Simulation summary

La$_{4}$N$_{2}$Te$_{2}$S (C2/m), positive charge carriers (holes) by r2SCAN+SOC (remark: The undoped crystal's own electrons and holes change the coefficient by 10 μV/K or more up to 10¹⁹ per cm³ at 900 K, and the second set's often at heavier doping and lower temperature too. Those values hang on the gap, and on giving electrons and holes the same relaxation time. r2SCAN usually makes a gap too narrow. HSE06 gives these bands a gap of 1.10 eV) -> Seebeck coefficient S at room temperature and doping concentration 1e+18 cm⁻³ 467 μV/K, Seebeck coefficient S at room temperature and doping concentration 1e+19 cm⁻³ 274 μV/K, Seebeck coefficient S at room temperature and doping concentration 1e+20 cm⁻³ 115 μV/K, Seebeck coefficient S at room temperature and doping concentration 1e+21 cm⁻³ 44 μV/K